Calculated properties

[r²SCAN+rVV10] a free-standing (100) film of 6 cation layers cut from antipolar orthorhombic (Pbca) ZrO2, indexed on a 10.1 × 5.3 × 5.1 Å cell, with 2 H2O taken up on each face per 27 Å² cell (remark: not checked against measurements; sensitive to the arrangement of H; the k-mesh can miss a band edge): average bulk-based EA of the two surfaces = 2.97 eV
[one-shot HSE06 on r²SCAN+rVV10 orbitals and geometries] polar o-HfO₂ (110) (bulk Pmn2_1, free-standing slab, 5 cation layers), indexed on a 3.4 × 5.1 × 3.8 Å cell, at -1.5% biaxial strain, bare (remark: not checked against measurements; the k-mesh can miss a band edge): average bulk-based EA of the two surfaces = 2.45 eV